{"formula": "CrLiKO4", "sg": "I-4", "case": "-1% isotropic strain within the (001) plane", "xc": "PBEsol", "remark": "doubtful", "electron band mass [m₀]": 4.99}
{"formula": "SnPSe2", "sg": "P21/m", "xc": "PBEsol", "cell volume per atom [Å3/atom]": 24.6}
{"formula": "Pb2S3", "sg": "P21/c", "case": "P = 1 GPa", "xc": "r2SCAN", "cell volume per atom [Å3/atom]": 25.4}
{"formula": "W2Zr3", "sg": "I4/mmm", "case": "+1.6% uniaxial strain parallel to [001]", "xc": "LDA", "cell volume per atom [Å3/atom]": 18.7}